Computed values

When a complex of a Ba-on-Hf substitution and a F interstitial in baddeleyite-type HfO2 (charge 0, spin 1/2, about C1 symmetry, nucleus: O with 2 Hf at 2.08 to 2.23 Å, 1 O at 2.33 Å and 1 Ba at 2.43 Å, with the most spin) is calculated with HSE (remark: a lower, rearranged state exists), the isotropic ¹⁷O hyperfine coupling a is -52.1 MHz, the axial ¹⁷O hyperfine coupling b (A∥ = a + 2b) is -113 MHz, the quadrupole coupling eQVzz/h of ¹⁷O is -12.6 MHz, the field-gradient asymmetry η is 0.14, the net spin on the atom (in its Voronoi cell) is 0.728 electrons and the net s spin on the atom (in its PAW sphere) is 0.012 electrons.

We ran HSE on a complex of a Mg-on-Al substitution and a Mg-on-Al substitution in alpha-Al2O3 (charge 0, spin 1, about Ci symmetry, nucleus: O with 2 Al at 1.84 to 1.96 Å and 2 Mg at 2.01 to 2.25 Å, with the most spin, mean of 2 alike) and found that its isotropic ¹⁷O hyperfine coupling a is -21.4 MHz, its axial ¹⁷O hyperfine coupling b (A∥ = a + 2b) is -56.1 MHz, its quadrupole coupling eQVzz/h of ¹⁷O is -13.0 MHz, its field-gradient asymmetry η is 0.08, its net spin on the atom (in its Voronoi cell) is 0.724 electrons and its net s spin on the atom (in its PAW sphere) is 0.011 electrons.

We ran r2SCAN on HSE06 geometries on a complex of a N-on-O substitution and a Si-on-Zr substitution in monoclinic ZrO2 (charge 0, spin 1/2, on the O site with 4 Zr at a mean 2.21 Å, about C1 symmetry, nucleus: O with 3 Zr at 2.05 to 2.15 Å, 3.24 Å from the atom with the most spin) (remark: this charge is never the stable one; in a test radical the isotropic part was over 25% off the all-electron value) and found that its isotropic ¹⁷O hyperfine coupling a is -2.64 MHz and its axial ¹⁷O hyperfine coupling b (A∥ = a + 2b) is -2.05 MHz.

We ran r2SCAN on HSE06 geometries on a complex of a Ga-on-Hf substitution and a vacancy on the O sublattice in ordered Hf0.5Zr0.5O2 (space group Pc) (polar orthorhombic phase, Hf and Zr in alternate (001) planes, charge +2, spin 1/2, on the O site with 2 Hf and 1 Zr at a mean 2.11 Å, about C1 symmetry, nucleus: O with 1 Ga at 1.93 Å and 2 Zr at 2.12 to 2.25 Å, 2.64 Å from the atom with the most spin) (remark: in a test radical the isotropic part was over 25% off the all-electron value) and found that its isotropic ¹⁷O hyperfine coupling a is -9.20 MHz and its axial ¹⁷O hyperfine coupling b (A∥ = a + 2b) is -8.98 MHz.